Ca3Ga2Si3O12 [Ia-3d, No. 230] by HSE → theoretical minimum direct band gap 6.44 eV, theoretical fundamental gap including spin–orbit effects 6.44 eV
LuNiSn4 [Cmmm, No. 65] by r²SCAN → C11 124 GPa, C12 47.9 GPa, C13 65.6 GPa, C22 113 GPa, C23 45.9 GPa, C33 115 GPa